First-principles data

Zr₂Ru₃NiSi₂Ge [Amm2, orthorhombic] | MS1 (remark: doubtful: the cell and its end members may not have kept one structure) | mixing energy relative to Zr₂Ru₃NiSi₃ and Zr₂Ru₃NiGe₃ in the Amm2 structure 20.98 meV atom⁻¹